{"compound": "Mo3Al", "space_group": "Pm-3n", "system": "Be on Al's site", "method": "r²SCAN", "partial charge on beryllium from Bader analysis [e]": 0.71, "Be magnetic moment [Bohr magnetons]": 0, "defect relaxation volume [Å³]": -4.5, "minimum Be-Mo distance [Å]": 2.72}
{"compound": "hexagonal gallium nitride", "system": "Mg–Be complex (Mg_Ga–Be_i), charge +1, atom: Be with 3 N at 1.66 to 1.71 Å, 1 Mg at 2.26 Å and 4 Ga at 2.26 to 2.60 Å, part of the defect", "method": "r²SCAN", "ground-state partial charge on beryllium from Bader analysis [e]": 1.67}
{"compound": "cubic boron nitride", "system": "Be–H complex (Be_B–H_i), charge 0, atom: Be with 1 H at 1.40 Å and 3 N at 1.56 to 1.63 Å, part of the defect", "method": "r²SCAN", "ground-state partial charge on beryllium from Bader analysis [e]": 1.66}
{"compound": "WN (tungsten mononitride)", "space_group": "Pm-3m", "system": "Be diffusing interstitially", "method": "r²SCAN", "Q_Bader(Be), lowest-energy state [e]": 1.76, "μ(Be) in the lowest-energy state [Bohr magnetons]": 0, "defect-induced volume change upon relaxation, lowest-energy state [Å³]": 3.4, "nearest beryllium-nitrogen separation in the lowest-energy state [Å]": 1.94}
{"compound": "NiAl", "space_group": "Pm-3m", "system": "Be on Al's site", "method": "r²SCAN", "partial charge on beryllium from Bader analysis [e]": 1.43, "Be magnetic moment [Bohr magnetons]": 0, "minimum Be-Ni distance [Å]": 2.41, "minimum Be-Al distance [Å]": 2.85}